Computed values

compound	space group	functional	result
HfZr2Te3S2	R-3m	DFT (r2SCAN)	ρ 6.30 g/cm3; energy relative to competing phases 45 meV/atom; cohesion energy 5.15 eV atom⁻¹; Fermi-level density of states 0.22 per eV per atom
TlTh2Te6	Immm	PBEsol, harmonic	PBEsol frequency of the lowest zone-center optical mode (imaginary given as negative) 26 cm⁻¹; highest Γ-point phonon frequency without LO-TO splitting (PBEsol) 158 cm⁻¹; PBEsol frequency of the softest cell-doubling mode (negative values denote imaginary modes) 9 cm⁻¹; most negative phonon frequency (PBEsol, 0 if no imaginary modes) 0 cm⁻¹; maximum lattice vibrational frequency at the PBEsol level 160 cm⁻¹; ⟨ωph⟩ from PBEsol 89 cm⁻¹
NaCo3Se6	Cm	DFT (r2SCAN)	ρ 5.08 g/cm3; energy relative to competing phases 31 meV/atom; cohesion energy 3.49 eV atom⁻¹; Fermi-level density of states 0.48 per eV per atom
CaAuSb	P63mc	r2SCAN+rVV10	net spin moment 0.00 μB/atom